Within HSE06+D3(BJ), ZrTi3Se8 [R-3m] is found to have a formation energy of -1.31 eV per atom.

Within HSE06, Sn2ZnO3 [P2_1/m] (remark: doubtful: it includes the strain energy of another functional's geometry) is found to have a formation energy of -1.21 eV per atom.